DFT results

Compound	Space group	System	measured	Theory	Remark	Result
BaAl₂HfO₆	P4/mmm	pressure: 2.5 GPa	-	revTPSS	doubtful	hole effective mass (harmonic mean over directions) 1.823 m_0
Si-III	-	biaxially strained by +1.5% in the (001) plane	-	PET-MAD-S 1.6 (machine-learned potential)	-	strain energy Es 4.953 meV per atom; avg. in-plane stress (+ = tension) 2.810 GPa
PbHgS₂	P3m1	-	-	DFT (PBE)	-	formation enthalpy -0.25 eV per atom
NbP	I4₁md	+2.25% biaxial (001) strain at constant perpendicular cell length	-	DFT (PBE)	-	frequency of the lowest Γ-point optical mode (negative values denote imaginary frequencies) 158.5 cm-1
YCd₄SbO₄	P4/mmm	pressure: 7.5 GPa	-	hybrid DFT (HSE06)	-	calculated minimum direct band gap 1.057 eV
orthorhombic YbH₂	-	uniaxial strain ∥ [100]: -1%	-	DFT (PBEsol)	without LO-TO splitting	highest-frequency Γ mode without LO–TO splitting 1235 cm-1
Mg2STe	P3m1	-1.2% biaxial strain in the (11-20) plane	-	DFT (PBE)	-	calculated minimum direct band gap 1.481 eV
ordered WGe₀.₅Si₀.₅O₄	C2/m	-	-	WC	-	near-Fermi-level density of states (DOS, window half-width ≈ 0.4 eV) 0.305 states/eV per atom
LuYGa₂O₆	Imm2	at the lattice parameters of LuYAl₂O₆	-	B3LYP+D3(BJ)-ATM	-	calculated minimum direct band gap 6.570 eV
beta-WSi₂	-	-	WSi2 (hexagonal, P6222): band gap = 0.4 eV (film, resistivity vs temperature)	hybrid DFT (HSE06)	-	calculated band-gap energy 0.49 eV
PtBi2	I4/mmm	-	-	r2SCAN+rVV10	-	near-Fermi-level density of states (DOS, window half-width ≈ 0.2 eV) 0.441 states/eV per atom
Cs₃AuTe	P6₃/mmc	pressure: 1 GPa	-	HSE06@PBE	-	calculated minimum direct band gap 2.535 eV
ordered AlP₀.₂₅As₀.₇₅	R3m	at the lattice parameters of Ga₄PAs₃	-	GFN1-xTB (tight binding)	-	frequency of the lowest Γ-point optical mode (negative values denote imaginary frequencies) 49.70 cm-1
Mg3N2O8	P21/c	+2% uniaxial strain along [001]	-	PBE+D3	-	average electron effective mass 0.49 m_0
HGaO2	Pnnm	-	-	DFT (r2SCAN)	-	total energy with respect to the Pmn21 structure 13.26 meV per atom
PtSn₄	Ccce	-	-	rev-vdW-DF2	-	near-Fermi-level density of states (DOS, window half-width ≈ 0.2 eV) 0.336 states/eV per atom
BaSrTi2O6	P4/mmm	+0.75% biaxial strain in the (001) plane	-	rigid-ion Morse (force field)	-	strain energy Es 0.975 meV per atom; avg. in-plane stress (+ = tension) 1.686 GPa
ZrO₂	P3₁21	-	ZrO2 (phase not stated): band gap = 5.8 eV (indirect)	DFT (LDA)	-	calculated band-gap energy 4.46 eV
Co₃Cd₄	C2/m	-	-	PET-OMat-S (machine-learned potential)	-	formation enthalpy 0.29 eV per atom
rock-salt LiBr	Fm-3m	-	bulk modulus = 23.8 GPa (rocksalt, 293 K)	DFT (PBEsol)	-	bulk modulus B0 29 GPa
Ga4PAs3	R3m	-1.5% uniaxial strain along [0001]	-	DFT (PBE)	-	hole effective mass (harmonic mean over directions) 0.097 m_0; strain energy Es 2.221 meV per atom; uniaxial stress (tension positive) -1.941 GPa
NaHF₂	R3̄m	-	-	GW (G0W0@PBE)	-	calculated band-gap energy 11.49 eV
ZrPdS₄	P2/m	-	-	rVV10	-	lattice parameter a 5.664 Å; b-axis length 3.670 Å; c-axis length 6.045 Å; crystal density 4.308 g/cm^3; mean nearest-neighbour (NN) spacing 2.492 Å; conventional unit cell angle β 91.91 degrees
CuSnO₂	P4mm	-	-	DFT (LDA)	-	frequency of the lowest Γ-point optical mode (negative values denote imaginary frequencies) 158.8 cm-1